First-principles data

r2SCAN meta-GGA predicts that monoclinic TaLi3O4 (C2/m, #12) (+1% biaxial strain in the (001) plane) (remark: without LO-TO splitting) has an ω_max(Γ) of 761 1/cm.